Simulation summary

r²SCAN+rVV10 predicts that CsCdSb (P4/nmm, no. 129) has a mean atomic volume of 36 Å3/atom.